According to r²SCAN, TaAu2 in Immm has a V/N of 17.1 A^3/atom. At the r²SCAN level, MoReB4 in P-6m2 shows a V/N of 9.3 A^3/atom.